Task: estimate the GGA-PBEsol result for LaIrZn [P-6m2] (remark: without LO-TO splitting).
Answer: ω_max(Γ) 221 cm^-1